Relaxed structures from a DFT study of interstitial H near the interface of Si2N2O on Si(001)

They can include metastable forms and reference structures, such as a clean host or a free molecule. Learned potentials proposed many of the starting structures, and made any amorphous part.

A periodic cell (H9N50O25Si161, charge -1), relaxed in r2SCAN:
245
Lattice="11.5491 0 0 0 11.5491 0 -0.0578 0.2343 28.0609" pbc="T T T"
O 7.345 7.472 0.073
N 11.321 0.249 0.182
N 3.394 3.279 0.385
Si 6.517 11.486 0.679
Si 1.386 0.285 0.903
Si 5.006 3.674 0.866
Si 5.888 7.62 0.855
Si 1.363 7.703 0.921
Si 9.699 0.115 1.007
Si 10.491 7.772 1.039
Si 1.865 3.936 1.204
Si 10.708 3.93 1.333
Si 1.902 9.755 2.039
Si 5.841 1.831 2.079
Si 5.593 5.677 2.148
Si 5.973 9.631 2.102
Si 9.72 5.864 2.213
Si 9.665 2.049 2.313
Si 9.774 9.669 2.258
Si 1.883 5.92 2.391
Si 1.751 1.98 2.478
Si 7.66 5.808 3.435
Si 3.91 9.735 3.382
Si 3.88 1.87 3.508
Si 7.682 2.018 3.549
Si 7.803 9.612 3.573
Si 0.111 9.736 3.642
Si 3.835 5.906 3.658
Si 11.519 5.87 3.736
Si 11.447 1.954 3.831
Si 7.738 0.048 4.888
Si 3.863 3.865 4.86
Si 7.694 3.94 4.894
Si 7.697 7.694 4.917
Si 3.888 7.867 4.911
Si 3.886 11.562 4.907
Si 0.026 7.816 5.032
Si 11.52 3.934 5.05
Si 0.028 11.571 5.093
Si 5.767 3.929 6.247
Si 1.964 3.886 6.278
Si 9.575 3.927 6.329
Si 1.981 7.804 6.325
Si 5.79 7.797 6.305
Si 9.606 7.761 6.331
Si 1.997 11.59 6.34
Si 5.811 11.594 6.266
Si 9.601 11.581 6.346
Si 5.786 2.002 7.61
Si 1.97 5.819 7.623
Si 5.759 5.833 7.638
Si 1.958 1.99 7.661
Si 9.602 1.991 7.666
Si 9.608 5.83 7.691
Si 1.965 9.695 7.715
Si 5.795 9.714 7.679
Si 9.579 9.677 7.714
Si 0.004 1.996 8.994
Si 3.877 2.019 9.005
Si 7.678 2.002 9.016
Si 0.033 5.796 8.982
Si 3.851 5.812 9.024
Si 7.671 5.825 9.03
Si 0.005 9.688 9.027
Si 3.883 9.716 9.065
Si 7.673 9.717 9.085
Si 0.023 7.717 10.323
Si 3.856 7.744 10.35
Si 0 0.093 10.367
Si 3.865 0.133 10.39
Si 7.672 0.122 10.42
Si 0.014 3.895 10.397
Si 3.841 3.901 10.426
Si 7.678 3.897 10.417
Si 7.663 7.753 10.369
Si 9.632 7.722 11.639
Si 9.63 0.106 11.729
Si 1.928 0.166 11.728
Si 5.745 7.714 11.725
Si 1.935 7.756 11.695
Si 5.748 0.135 11.795
Si 1.91 3.897 11.816
Si 5.754 3.878 11.802
Si 9.63 3.89 11.763
Si 9.635 9.653 12.944
Si 1.915 9.741 12.953
Si 5.709 9.673 12.99
Si 5.765 5.809 13.129
Si 1.932 5.871 13.115
Si 9.588 5.855 13.059
Si 9.669 1.981 13.18
Si 1.899 1.998 13.266
Si 5.735 2.015 13.271
Si 7.68 9.539 14.205
Si 3.781 9.699 14.335
Si 0.006 9.827 14.276
Si 11.501 5.993 14.388
Si 7.749 1.94 14.536
Si 3.86 5.803 14.509
Si 7.695 5.771 14.478
Si -0.025 2.043 14.694
Si 3.796 1.99 14.713
Si 7.664 11.365 15.59
Si 7.605 7.747 15.734
Si 3.778 7.806 15.715
Si -0.022 8 15.664
Si 0 4.194 15.849
Si 7.831 3.885 15.914
Si 3.8 11.443 15.906
Si 11.437 11.495 15.937
Si 3.805 4.011 16.084
Si 9.557 8.223 16.912
Si 5.848 10.693 16.888
Si 1.852 7.871 17.073
Si 5.651 8.179 17.054
Si 5.891 3.676 17.216
Si 1.825 11.106 17.245
Si 9.363 11.119 17.165
Si 9.742 4.419 17.334
Si 1.796 4.653 17.32
O 9.273 1.01 17.993
N 1.678 6.314 18.021
N 1.9 9.449 17.971
N 9.096 9.593 18.054
N 6.068 2.197 18.25
H 10.094 3.353 18.296
O 5.311 7.272 18.422
O 1.488 3.507 18.472
Si 9.76 6.586 18.469
N 1.919 0.66 18.589
N 6.299 4.699 18.615
Si 6.139 0.499 18.715
N 8.251 7.162 19.094
Si 1.715 2.205 19.399
Si 5.491 5.982 19.415
Si 8.831 1.457 19.477
Si 6.628 3.266 19.492
Si 8.288 8.857 19.481
N 11.006 7.054 19.649
N 4.837 11.212 19.587
Si 3.298 0.344 19.705
Si 1.101 6.564 19.674
Si 1.637 9.46 19.673
N 7.478 0.48 19.868
N 3.361 2.053 19.944
N 8.227 3.017 19.946
H 7.9 6.681 19.918
O 6.801 9.388 19.932
N 4.098 5.142 19.986
O 0.058 9.663 20.009
N 2.086 7.92 20.333
O 10.102 1.162 20.435
Si 4.104 3.413 20.649
N 2.492 10.633 20.597
Si 10.832 8.416 20.723
Si 5.49 10.019 20.738
O 5.697 3.12 20.831
N 1.325 5.305 20.751
O 6.258 6.488 20.817
N 0.788 2.481 20.903
N 9.214 8.807 20.946
Si 2.978 5.472 21.227
N 4.706 8.6 21.419
Si 7.463 0.349 21.59
Si 10.827 2.072 21.572
Si 8.413 3.275 21.662
O 10.024 3.502 21.753
Si 1.323 3.89 21.753
Si 3.052 8.137 21.806
N 3.039 3.876 21.854
N 5.995 11.144 21.977
H 7.676 4.457 22.083
Si 5.889 7.468 22.093
O -0.038 8.225 22.189
Si 2.38 10.783 22.273
N 8.678 10.993 22.344
N 8.008 1.788 22.476
N 3.013 6.583 22.501
Si 8.668 9.31 22.49
O 3.57 0.199 22.679
N 7.164 8.463 22.753
O 1.031 11.422 22.838
N 2.575 9.269 22.991
Si 5.083 0.327 23.204
N 10.72 1.438 23.193
Si 9.109 0.739 23.407
N 5.115 2.034 23.374
H 5.991 2.536 23.433
N 0.761 4.238 23.367
N 5.344 6.425 23.431
Si 11.068 8.085 23.749
H 6.8 8.759 23.66
Si 0.77 1.095 23.883
N 2.15 2.133 23.94
O 7.905 5.961 23.888
N 10.489 6.507 23.899
N 9.716 9.153 23.925
Si 3.744 5.979 23.972
Si 3.815 2.607 24.299
Si 11.285 5.096 24.346
N 3.436 4.324 24.421
Si 6.457 5.929 24.571
Si 1.828 3.706 24.661
Si 2.161 9.374 24.65
Si 9.193 5.926 24.822
N 0.851 8.221 24.846
N 5.33 11.316 24.79
H 1.743 10.714 24.938
N 8.515 11.611 24.914
O 6.245 4.398 25.05
N 9.886 4.358 25.012
H 5.127 10.366 25.073
Si 9.173 10.065 25.293
O 0.479 0.718 25.434
N 3.215 6.82 25.379
N 0.754 5.479 25.731
Si 1.517 6.972 25.839
O 6.427 7.032 25.778
O 3.399 9.321 25.768
N 4.079 2.051 25.961
Si 5.349 0.917 26.059
N 6.78 1.909 26.084
O 8.008 9.203 26.064
O 8.934 6.741 26.204
N 1.589 3.188 26.308
O 10.349 10.525 26.327
Si 8.218 1.019 26.388
N 9.736 1.813 26.401
Si 6.651 3.585 26.416
Si 9.678 3.526 26.509
Si 10.924 0.527 26.569
Si 7.678 7.705 26.574
Si 3.528 7.95 26.655
Si 2.889 2.405 27.15
N 8.146 3.992 27.057
Si 0.808 4.428 27.184
N 1.97 7.625 27.382
O 5.638 4.2 27.487
O 5.423 11.621 27.458
N 10.747 4.149 27.643
O 4.707 8.036 27.72
H 10.004 8.124 27.692
O 2.376 0.961 27.767
H 8.157 4.673 27.803
N 8.116 0.316 28.022

A periodic cell (H9N50O25Si161, charge +1), relaxed in r2SCAN:
245
Lattice="11.5491 0 0 0 11.5491 0 -0.0578 0.2343 28.0609" pbc="T T T"
O 7.367 7.462 0.096
N 11.338 0.226 0.184
N 3.49 3.309 0.356
Si 6.539 11.476 0.676
Si 9.367 3.88 0.801
Si 1.396 0.3 0.903
Si 5.09 3.693 0.92
Si 5.901 7.619 0.862
Si 1.365 7.75 0.91
Si 9.71 0.061 0.99
Si 10.474 7.782 1
Si 2.074 3.988 1.162
Si 1.902 9.783 2.048
Si 5.821 1.806 2.096
Si 9.581 5.865 2.121
Si 5.965 9.633 2.095
Si 5.572 5.705 2.186
Si 9.553 2.012 2.265
Si 9.755 9.648 2.265
Si 1.68 2.047 2.425
Si 1.908 5.961 2.368
Si 3.903 9.745 3.38
Si 3.822 1.915 3.49
Si 7.61 5.819 3.476
Si 7.625 1.995 3.587
Si 11.463 5.759 3.608
Si 7.78 9.612 3.575
Si 0.095 9.734 3.622
Si 3.815 5.92 3.692
Si 11.378 2.035 3.764
Si 3.833 3.877 4.875
Si 7.67 3.934 4.907
Si 7.67 7.709 4.931
Si 11.527 7.756 4.925
Si 3.861 7.888 4.918
Si 3.83 11.586 4.883
Si 7.702 11.581 4.908
Si 11.51 0.06 5.022
Si 11.475 3.942 5.065
Si 1.928 0.066 6.298
Si 5.758 0.059 6.255
Si 1.931 3.889 6.279
Si 5.74 3.931 6.258
Si 9.538 3.93 6.348
Si 9.598 7.743 6.306
Si 1.921 7.777 6.276
Si 5.757 7.799 6.311
Si 9.575 11.59 6.34
Si 5.759 2.004 7.614
Si 1.94 5.822 7.618
Si 5.734 5.837 7.644
Si 1.922 1.99 7.657
Si 9.579 1.989 7.673
Si 9.585 5.835 7.697
Si 1.897 9.693 7.658
Si 5.759 9.724 7.667
Si 9.573 9.671 7.69
Si 3.846 2.018 8.999
Si 7.654 2.002 9.019
Si 11.529 1.996 9
Si 0.011 5.797 8.986
Si 3.822 5.813 9.02
Si 7.648 5.83 9.034
Si 3.827 9.713 9.024
Si 11.528 9.689 9.023
Si 7.654 9.718 9.058
Si 0.005 7.72 10.324
Si 3.826 7.752 10.335
Si -0.018 0.091 10.367
Si 3.835 0.123 10.371
Si 7.659 0.115 10.412
Si -0.005 3.896 10.401
Si 3.817 3.901 10.421
Si 7.661 3.898 10.417
Si 7.643 7.761 10.362
Si 9.614 7.726 11.637
Si 9.613 0.104 11.73
Si 1.912 0.163 11.726
Si 5.721 7.722 11.712
Si 1.917 7.758 11.695
Si 5.727 0.126 11.777
Si 1.894 3.896 11.818
Si 5.734 3.879 11.796
Si 9.613 3.891 11.766
Si 9.626 9.653 12.947
Si 1.906 9.741 12.955
Si 5.697 9.674 12.989
Si 5.749 5.812 13.119
Si 1.923 5.871 13.116
Si 9.576 5.858 13.059
Si 9.658 1.98 13.18
Si 1.889 1.996 13.264
Si 5.722 2.009 13.259
Si 7.67 9.54 14.206
Si 3.774 9.698 14.339
Si 0 9.825 14.279
Si 11.493 5.992 14.389
Si 7.736 1.938 14.53
Si 3.852 5.801 14.51
Si 7.68 5.775 14.473
Si 3.79 1.987 14.709
Si 11.517 2.041 14.693
Si 7.664 11.366 15.592
Si 7.601 7.748 15.735
Si 3.78 7.804 15.719
Si -0.02 7.998 15.666
Si 0 4.191 15.85
Si 7.825 3.888 15.907
Si 3.801 11.444 15.908
Si 11.439 11.494 15.939
Si 3.807 4.005 16.087
Si 9.559 8.221 16.909
Si 5.85 10.692 16.891
Si 1.857 7.87 17.078
Si 5.652 8.179 17.061
Si 5.897 3.674 17.223
Si 1.83 11.108 17.249
Si 9.369 11.119 17.166
Si 9.741 4.419 17.328
Si 1.799 4.649 17.324
O 9.291 1.01 18
N 1.688 6.309 18.029
N 1.912 9.45 17.977
N 9.105 9.591 18.055
N 6.085 2.197 18.263
H 10.086 3.35 18.29
O 5.319 7.275 18.436
O 1.492 3.514 18.493
Si 9.769 6.584 18.467
N 1.934 0.664 18.598
N 6.306 4.697 18.624
Si 6.159 0.498 18.718
N 8.262 7.157 19.102
Si 1.729 2.208 19.409
Si 5.504 5.983 19.421
Si 8.851 1.463 19.48
Si 6.64 3.268 19.503
Si 8.3 8.853 19.477
N 11.02 7.057 19.65
N 4.859 11.216 19.598
Si 3.319 0.349 19.702
Si 1.113 6.564 19.677
Si 1.659 9.462 19.678
N 7.501 0.481 19.875
H 7.921 6.676 19.929
O 6.815 9.388 19.93
N 3.372 2.057 19.963
N 8.242 3.022 19.964
N 4.108 5.143 20
O 0.081 9.671 20.021
N 2.105 7.917 20.341
O 10.118 1.169 20.449
N 2.525 10.635 20.604
Si 4.117 3.418 20.659
Si 10.848 8.42 20.715
Si 5.509 10.014 20.737
O 5.71 3.124 20.847
N 1.335 5.319 20.781
O 6.271 6.475 20.834
N 0.808 2.489 20.933
N 9.229 8.805 20.949
Si 2.996 5.478 21.241
N 4.725 8.593 21.431
Si 7.488 0.346 21.589
Si 10.845 2.077 21.582
Si 8.432 3.277 21.674
O 10.045 3.506 21.786
Si 1.339 3.905 21.766
Si 3.073 8.133 21.806
N 3.054 3.881 21.878
N 6.021 11.139 21.981
H 7.692 4.45 22.119
Si 5.906 7.459 22.1
O -0.016 8.228 22.185
Si 2.419 10.78 22.274
N 8.697 10.988 22.362
N 8.034 1.784 22.489
N 3.041 6.584 22.521
Si 8.679 9.304 22.485
N 7.16 8.49 22.749
O 3.603 11.73 22.741
O 1.062 11.411 22.838
N 2.597 9.263 22.99
Si 5.131 0.321 23.213
N 10.751 1.437 23.212
Si 9.136 0.737 23.406
N 5.172 2.033 23.389
H 6.046 2.54 23.38
N 0.799 4.256 23.431
N 5.371 6.389 23.462
H 6.747 8.873 23.601
Si 11.109 8.108 23.741
O 7.936 6.082 23.836
Si 0.803 1.076 23.877
N 10.547 6.521 23.922
N 9.734 9.142 23.927
N 2.198 2.108 23.958
Si 3.766 5.973 23.986
Si 3.875 2.601 24.296
Si 11.319 5.116 24.402
N 3.482 4.308 24.453
Si 1.882 3.654 24.644
Si 6.522 5.981 24.599
Si 2.211 9.381 24.643
Si 9.205 5.98 24.776
N 5.425 11.351 24.81
N 0.88 8.248 24.852
N 8.569 11.617 24.937
N 9.854 4.38 24.987
H 1.82 10.725 24.951
H 5.241 10.403 25.116
O 6.559 4.479 25.216
Si 9.216 10.057 25.292
O 0.547 0.719 25.444
N 3.206 6.787 25.408
O 3.465 9.3 25.746
O 6.447 7.12 25.767
N 0.664 5.558 25.872
Si 1.516 7.012 25.865
N 4.123 2.065 25.968
Si 5.421 0.963 26.065
O 8.083 9.207 26.114
N 6.863 1.962 26.157
O 8.93 6.691 26.221
N 1.601 3.219 26.332
O 10.414 10.499 26.314
Si 8.27 1.007 26.399
N 9.821 1.797 26.413
Si 9.696 3.473 26.402
Si 10.991 0.482 26.561
Si 6.835 3.63 26.59
Si 7.707 7.717 26.598
Si 3.559 7.943 26.651
Si 2.937 2.408 27.144
Si 0.886 4.457 27.234
N 8.336 3.905 27.37
H 10.438 5.292 27.377
N 1.993 7.668 27.394
O 5.455 11.648 27.454
O 5.747 4.251 27.566
N 10.699 4.323 27.626
H 10.013 8.161 27.647
O 4.727 8.011 27.728
O 2.399 0.991 27.781
N 8.15 0.289 28.013

A periodic cell (H9N50O25Si161, net moment 1 μB), relaxed in r2SCAN:
245
Lattice="11.5491 0 0 0 11.5491 0 -0.0578 0.2343 28.0609" pbc="T T T"
O 7.361 7.47 0.095
N 11.301 0.24 0.158
N 3.464 3.369 0.331
Si 9.276 3.863 0.569
Si 6.513 11.482 0.661
Si 1.354 0.346 0.894
Si 5.085 3.7 0.878
Si 5.902 7.623 0.862
Si 1.372 7.781 0.917
Si 9.675 0.144 0.977
H 8.482 5.089 0.962
Si 10.497 7.819 1.037
Si 2.03 4.042 1.123
Si 1.901 9.827 2.04
Si 5.788 1.819 2.086
Si 5.968 9.643 2.095
Si 9.49 2.145 2.227
Si 5.646 5.697 2.172
Si 9.777 5.976 2.321
Si 9.757 9.715 2.256
Si 1.653 2.108 2.404
Si 1.96 6 2.369
Si 3.906 9.772 3.377
Si 3.793 1.933 3.478
Si 7.687 5.836 3.492
Si 7.601 2.014 3.578
Si 7.789 9.632 3.573
Si 0.099 9.788 3.623
Si 11.338 2.105 3.724
Si 0.061 5.862 3.744
Si 3.879 5.935 3.674
Si 3.831 0.063 4.881
Si 7.699 0.055 4.903
Si 3.845 3.895 4.867
Si 7.678 3.946 4.915
Si 7.704 7.731 4.939
Si 3.892 7.907 4.91
Si 11.507 0.13 5
Si 0.038 7.855 5
Si 11.503 3.97 5.088
Si 1.928 0.101 6.291
Si 5.76 0.082 6.255
Si 9.58 0.071 6.331
Si 1.956 3.906 6.293
Si 5.748 3.95 6.259
Si 1.98 7.832 6.317
Si 5.783 7.824 6.312
Si 9.624 7.779 6.324
Si 9.552 3.953 6.352
Si 5.769 2.024 7.617
Si 1.955 5.848 7.623
Si 5.742 5.858 7.643
Si 1.943 2.01 7.667
Si 9.591 2.011 7.675
Si 9.596 5.859 7.702
Si 1.928 9.744 7.68
Si 5.771 9.749 7.671
Si 9.588 9.708 7.697
Si -0.007 2.013 9.002
Si 3.863 2.034 9.009
Si 7.666 2.02 9.02
Si 0.023 5.814 8.989
Si 3.835 5.834 9.026
Si 7.656 5.849 9.034
Si -0.004 9.711 9.027
Si 3.851 9.748 9.043
Si 7.667 9.742 9.062
Si 0.014 7.737 10.325
Si 3.834 7.773 10.338
Si -0.005 0.109 10.373
Si 3.855 0.147 10.391
Si 7.668 0.135 10.418
Si 0.005 3.911 10.403
Si 3.828 3.918 10.426
Si 7.669 3.915 10.418
Si 7.65 7.78 10.362
Si 9.62 7.738 11.637
Si 9.624 0.116 11.732
Si 1.923 0.175 11.734
Si 5.729 7.737 11.714
Si 1.925 7.769 11.698
Si 5.743 0.141 11.791
Si 1.903 3.906 11.821
Si 5.744 3.89 11.8
Si 9.62 3.901 11.765
Si 9.63 9.662 12.949
Si 5.703 9.684 12.994
Si 1.912 9.75 12.959
Si 5.755 5.824 13.12
Si 1.928 5.88 13.117
Si 9.58 5.867 13.058
Si 9.663 1.989 13.182
Si 1.897 2.005 13.27
Si 5.731 2.022 13.268
Si 7.675 9.544 14.21
Si 3.779 9.701 14.342
Si 0.004 9.828 14.281
Si 11.496 5.992 14.388
Si 7.743 1.943 14.536
Si 3.857 5.803 14.512
Si 7.684 5.778 14.473
Si -0.028 2.042 14.695
Si 3.796 1.99 14.715
Si 7.663 11.368 15.597
Si 7.603 7.75 15.736
Si 3.781 7.804 15.72
Si -0.019 7.996 15.664
Si 0.001 4.189 15.848
Si 7.825 3.89 15.909
Si 3.8 11.444 15.912
Si 11.438 11.494 15.941
Si 3.81 4.006 16.09
Si 9.562 8.217 16.909
Si 5.848 10.689 16.895
Si 1.855 7.861 17.075
Si 5.653 8.172 17.065
Si 5.898 3.669 17.229
Si 9.366 11.114 17.17
Si 9.74 4.413 17.323
Si 1.798 4.639 17.323
Si 1.825 11.102 17.251
O 9.286 1.003 18.004
N 1.686 6.298 18.023
N 1.903 9.44 17.97
N 9.102 9.584 18.053
N 6.083 2.19 18.261
H 10.08 3.343 18.285
O 5.318 7.26 18.432
O 1.487 3.499 18.485
Si 9.767 6.572 18.46
N 1.924 0.654 18.598
N 6.311 4.688 18.628
Si 6.149 0.491 18.723
N 8.255 7.144 19.083
Si 1.722 2.197 19.412
Si 5.501 5.971 19.425
Si 8.846 1.448 19.488
Si 6.642 3.257 19.507
Si 8.296 8.838 19.474
N 11.015 7.029 19.644
N 4.849 11.203 19.599
Si 3.308 0.334 19.707
Si 1.111 6.543 19.676
Si 1.645 9.442 19.671
N 7.49 0.471 19.873
H 7.911 6.663 19.91
O 6.812 9.376 19.925
N 3.369 2.044 19.954
N 8.241 3.007 19.971
N 4.106 5.128 19.997
O 0.065 9.641 20.009
N 2.098 7.9 20.331
O 10.119 1.151 20.445
N 2.502 10.615 20.591
Si 4.115 3.4 20.659
Si 10.841 8.389 20.715
Si 5.504 9.997 20.739
O 5.707 3.109 20.845
N 1.335 5.295 20.77
O 6.271 6.463 20.834
N 0.803 2.471 20.933
N 9.221 8.767 20.941
Si 2.992 5.459 21.24
N 4.72 8.574 21.419
Si 7.479 0.324 21.589
Si 10.842 2.049 21.591
Si 8.429 3.25 21.689
O 10.042 3.476 21.788
Si 1.336 3.886 21.776
Si 3.068 8.116 21.799
N 3.054 3.863 21.873
N 6.013 11.119 21.985
H 7.69 4.424 22.128
Si 5.898 7.442 22.106
O -0.017 8.199 22.178
Si 2.402 10.763 22.263
N 8.704 10.961 22.32
N 8.027 1.754 22.491
N 3.029 6.57 22.515
Si 8.674 9.279 22.476
O 3.583 0.197 22.659
N 7.156 8.466 22.748
O 1.052 11.389 22.842
N 2.602 9.251 22.982
Si 5.093 0.305 23.199
N 10.74 1.399 23.215
Si 9.124 0.689 23.403
N 5.144 2.013 23.383
H 6.025 2.506 23.438
N 0.803 4.258 23.42
N 5.351 6.389 23.461
H 6.762 8.831 23.617
Si 11.095 8.073 23.736
Si 0.794 1.052 23.891
O 7.915 6.025 23.86
N 10.513 6.5 23.909
N 9.728 9.116 23.903
N 2.17 2.104 23.961
Si 3.746 5.959 23.991
Si 3.847 2.59 24.298
N 3.464 4.296 24.446
Si 11.31 5.107 24.39
Si 6.489 5.92 24.593
Si 2.202 9.347 24.637
Si 1.857 3.658 24.667
Si 9.196 5.92 24.794
N 0.873 8.218 24.841
N 5.302 11.294 24.793
N 9.87 4.327 24.934
H 1.827 10.695 24.942
N 8.49 11.521 24.887
O 6.439 4.388 25.12
H 5.059 10.354 25.079
Si 9.183 9.999 25.275
O 0.559 0.656 25.45
N 3.184 6.762 25.415
O 3.459 9.266 25.738
O 6.42 7.015 25.804
N 0.624 5.542 25.868
Si 1.488 6.98 25.88
N 4.083 2.054 25.97
Si 5.342 0.9 26.053
N 6.788 1.861 26.065
O 8.051 9.136 26.078
O 8.915 6.641 26.227
Si 8.222 0.953 26.337
N 9.782 1.69 26.262
N 1.56 3.235 26.337
Si 9.734 3.385 26.34
O 10.38 10.451 26.294
Si 10.957 0.437 26.53
Si 6.78 3.529 26.477
Si 7.69 7.652 26.594
Si 3.542 7.916 26.657
Si 2.897 2.445 27.138
N 8.294 3.745 27.165
Si 0.704 4.422 27.254
N 1.975 7.667 27.396
O 5.761 4.177 27.522
O 5.405 11.61 27.458
N 10.66 4.027 27.648
O 4.708 7.993 27.74
H 9.989 8.08 27.693
O 2.382 1.025 27.796
N 8.116 0.302 27.992

A periodic cell (H9N50O25Si161, net moment 1 μB), relaxed in r2SCAN:
245
Lattice="11.5491 0 0 0 11.5491 0 -0.0578 0.2343 28.0609" pbc="T T T"
O 7.361 7.469 0.077
N 11.314 0.245 0.171
N 3.448 3.314 0.362
Si 6.517 11.479 0.671
Si 1.375 0.318 0.893
Si 5.069 3.694 0.859
Si 5.902 7.629 0.851
Si 1.391 7.752 0.918
Si 9.695 0.081 0.984
Si 10.518 7.788 1.017
Si 2.005 3.999 1.152
Si 10.405 3.892 1.3
Si 1.913 9.797 2.044
Si 5.832 1.828 2.07
Si 5.975 9.636 2.1
Si 5.616 5.691 2.15
Si 9.738 5.908 2.227
Si 9.776 9.659 2.26
Si 1.696 2.049 2.437
Si 9.624 1.975 2.355
Si 1.934 5.967 2.381
Si 7.67 5.805 3.447
Si 3.918 9.75 3.382
Si 3.846 1.909 3.481
Si 7.642 2.01 3.576
Si 7.802 9.612 3.571
Si 0.117 9.745 3.636
Si 0.008 5.85 3.726
Si 3.865 5.916 3.672
Si 11.437 1.973 3.841
Si 3.862 3.876 4.865
Si 7.696 3.94 4.906
Si 7.709 7.699 4.919
Si 3.898 7.884 4.913
Si 3.869 11.589 4.889
Si 7.729 11.589 4.9
Si 0.043 7.814 5.011
Si 11.517 3.94 5.073
Si 0.025 11.576 5.09
Si 5.794 0.058 6.26
Si 1.968 3.89 6.288
Si 5.766 3.934 6.253
Si 9.571 3.933 6.345
Si 1.988 7.804 6.321
Si 5.797 7.8 6.305
Si 9.623 7.758 6.323
Si 1.993 11.599 6.338
Si 9.6 11.589 6.348
Si 5.787 2.007 7.614
Si 1.971 5.824 7.627
Si 5.758 5.839 7.642
Si 1.958 1.993 7.667
Si 9.604 1.993 7.673
Si 9.609 5.838 7.699
Si 1.962 9.699 7.709
Si 5.792 9.722 7.672
Si 9.589 9.679 7.707
Si 0.006 1.999 8.999
Si 3.879 2.021 9.008
Si 7.679 2.006 9.02
Si 0.035 5.8 8.987
Si 3.851 5.816 9.027
Si 7.67 5.831 9.034
Si 0.008 9.692 9.028
Si 3.881 9.717 9.06
Si 7.676 9.722 9.074
Si 0.024 7.721 10.326
Si 0.003 0.095 10.369
Si 3.867 0.133 10.389
Si 7.676 0.123 10.419
Si 0.015 3.898 10.401
Si 3.842 3.904 10.428
Si 7.68 3.901 10.419
Si 3.855 7.748 10.351
Si 7.661 7.76 10.368
Si 9.632 7.727 11.638
Si 9.633 0.108 11.73
Si 1.931 0.167 11.729
Si 5.744 7.719 11.725
Si 1.936 7.759 11.697
Si 5.752 0.135 11.793
Si 1.912 3.899 11.818
Si 5.755 3.881 11.803
Si 9.631 3.893 11.765
Si 9.637 9.655 12.945
Si 1.917 9.744 12.954
Si 5.71 9.677 12.992
Si 5.765 5.812 13.129
Si 1.934 5.873 13.117
Si 9.588 5.859 13.059
Si 9.671 1.984 13.18
Si 1.902 2 13.266
Si 5.738 2.016 13.27
Si 7.682 9.541 14.206
Si 3.783 9.702 14.337
Si 0.009 9.829 14.277
Si 11.503 5.994 14.388
Si 7.751 1.942 14.535
Si 3.861 5.804 14.51
Si 7.695 5.774 14.478
Si -0.022 2.044 14.693
Si 3.799 1.991 14.712
Si 7.667 11.368 15.59
Si 7.607 7.75 15.734
Si 3.781 7.808 15.716
Si -0.018 8.001 15.663
Si 0.003 4.194 15.848
Si 7.833 3.888 15.913
Si 3.802 11.446 15.907
Si 11.44 11.498 15.936
Si 3.808 4.01 16.086
Si 9.562 8.225 16.909
Si 5.851 10.694 16.887
Si 1.856 7.873 17.073
Si 5.654 8.182 17.055
Si 5.895 3.678 17.218
Si 1.826 11.112 17.246
Si 9.367 11.122 17.164
Si 9.745 4.42 17.331
Si 1.798 4.653 17.321
O 9.281 1.013 17.993
N 1.683 6.314 18.022
N 1.902 9.452 17.969
N 9.102 9.594 18.052
N 6.074 2.2 18.252
H 10.096 3.353 18.294
O 5.314 7.275 18.424
O 1.488 3.514 18.482
Si 9.765 6.586 18.464
N 1.922 0.667 18.59
N 6.301 4.701 18.617
Si 6.146 0.502 18.713
N 8.255 7.161 19.088
Si 1.718 2.211 19.405
Si 5.495 5.985 19.415
Si 8.838 1.462 19.476
Si 6.632 3.269 19.495
Si 8.294 8.856 19.475
N 11.011 7.054 19.646
N 4.844 11.217 19.586
Si 3.304 0.35 19.7
Si 1.105 6.565 19.673
Si 1.642 9.462 19.67
N 7.486 0.483 19.866
H 7.905 6.68 19.912
O 6.807 9.389 19.926
N 3.363 2.058 19.951
N 8.232 3.021 19.952
N 4.1 5.146 19.99
O 0.064 9.664 20.014
N 2.092 7.921 20.332
O 10.109 1.169 20.437
N 2.499 10.636 20.592
Si 4.107 3.418 20.651
Si 10.838 8.413 20.719
Si 5.496 10.018 20.73
O 5.699 3.125 20.835
N 1.326 5.314 20.762
O 6.263 6.486 20.819
N 0.794 2.49 20.92
N 9.219 8.8 20.943
Si 2.983 5.478 21.231
N 4.712 8.6 21.415
Si 7.472 0.346 21.583
Si 10.831 2.076 21.576
Si 8.418 3.276 21.666
O 10.03 3.505 21.769
Si 1.326 3.904 21.764
Si 3.059 8.138 21.8
N 3.043 3.881 21.861
N 6.006 11.138 21.974
H 7.676 4.452 22.094
Si 5.894 7.47 22.088
O -0.031 8.219 22.187
Si 2.39 10.785 22.265
N 8.688 10.989 22.338
N 8.016 1.784 22.477
N 3.018 6.588 22.507
Si 8.673 9.305 22.482
O 3.578 0.202 22.678
N 7.167 8.466 22.751
O 1.039 11.415 22.839
N 2.585 9.272 22.985
Si 5.094 0.318 23.197
N 10.728 1.434 23.199
Si 9.115 0.733 23.4
N 5.139 2.026 23.375
H 6.015 2.53 23.4
N 0.784 4.261 23.404
N 5.347 6.428 23.434
H 6.785 8.795 23.639
Si 11.082 8.089 23.746
Si 0.777 1.085 23.88
N 2.169 2.117 23.948
O 7.919 5.971 23.885
N 10.508 6.51 23.916
N 9.723 9.147 23.918
Si 3.747 5.981 23.974
Si 3.845 2.607 24.288
N 3.455 4.317 24.424
Si 11.311 5.115 24.394
Si 1.856 3.676 24.646
Si 6.468 5.929 24.563
Si 2.181 9.38 24.641
Si 9.203 5.927 24.82
N 0.864 8.238 24.848
N 5.331 11.31 24.788
H 1.783 10.723 24.946
N 8.516 11.594 24.907
O 6.276 4.391 25.038
N 9.904 4.361 25.029
H 5.1 10.366 25.072
Si 9.178 10.051 25.282
O 0.495 0.724 25.439
N 3.207 6.803 25.393
O 3.435 9.311 25.744
N 0.687 5.544 25.831
O 6.428 7.018 25.784
Si 1.512 7.001 25.864
N 4.093 2.058 25.96
Si 5.352 0.909 26.054
N 6.786 1.897 26.087
O 8.021 9.189 26.064
O 8.927 6.712 26.221
N 1.597 3.23 26.314
O 10.355 10.514 26.319
Si 8.218 0.996 26.372
N 9.733 1.793 26.387
Si 6.667 3.574 26.402
Si 9.683 3.497 26.495
Si 10.926 0.513 26.554
Si 7.68 7.696 26.572
Si 3.551 7.95 26.645
Si 2.903 2.426 27.134
N 8.16 3.956 27.077
Si 0.79 4.44 27.211
N 1.995 7.665 27.391
O 5.665 4.222 27.468
O 5.418 11.616 27.456
H 8.172 4.8 27.634
N 10.743 4.084 27.681
O 4.727 8.034 27.716
H 10.024 8.112 27.672
O 2.377 1 27.771
N 8.117 0.299 28.013
